When the reaction Ir(MeCp)(cod)* → Ir(cod)* + (MeCp)* on Ir(211) precovered with 7.7 CO per nm² (1.82 nm² cell, cod: 1,5-cyclooctadiene) is calculated with harmonic transition-state theory on RPBE//rev-vdW-DF2 (remark: no saddle, and the path may rise further; may be too fast, as any rise to the separated fragments isn't counted), the log10 of the reactive sticking probability at 300 °C, assuming no blocking by the layer is -55.5.

When Si2Cl6* → 2 SiCl3* over Si-terminated NiSi2(111) bearing 5.2 CH2CHCH2 per nm² (supercell area of 1.15 nm²) is calculated with harmonic transition-state theory on RPBE//rev-vdW-DF2 (remark: the layer has a lower arrangement that the search missed; the barrier may be too high, as the path starts above the reactants' lowest state; the surface itself rearranges; the layer rearranges into a higher form than its reference, and a lower one may exist; the search may have missed a lower arrangement of the layer; the barrier may be too low, as DFT didn't follow the whole path; may be too fast, as any rise to the separated fragments isn't counted), the log10 of the reactive sticking probability at 300 °C, assuming no blocking by the layer is -83.8.

When the reaction HI* → H* + I* on Ru(0001) precovered with 2.9 tmm per nm² (1.02 nm² cell, tmm: trimethylenemethane) is calculated with harmonic transition-state theory on RPBE//rev-vdW-DF2 (remark: any barrier to entering the layer is left out), the log10 of the reactive sticking probability at 300 °C, assuming no blocking by the layer is -13.4.

We ran harmonic transition-state theory on RPBE//rev-vdW-DF2 on the reaction Co(acac)2* → Co(acac)* + acac* on Si-terminated CoSi2(111) precovered with 8.1 H per nm² (1.49 nm² cell, acac: acetylacetonate) (remark: the layer has a lower arrangement that the search missed; DFT didn't follow the whole path; may be too fast, as any rise to the separated fragments isn't counted) and found that its log10 of the reactive sticking probability at 300 °C, assuming no blocking by the layer is -17.2.